Calculated properties

S at the Σ5 (310)[001] symmetric tilt grain boundary of Rh (fcc), interstitially segregated, 1.09 solute atoms per square nanometre by r²SCAN => d<sub>min</sub>(S-Rh) 2.25 Å, q<sub>Bader</sub>(S solute) -0.35 e, grain boundary expansion relative to the clean boundary, measured along the boundary normal 0.11 Å